- ordered Ta0.75Nb0.25P (#5): DFT-PBE (remark: doubtful: it includes the strain energy of another functional's geometry) enthalpy of mixing ΔH_mix from the I41md end members NbP and TaP -1.047 meV atom⁻¹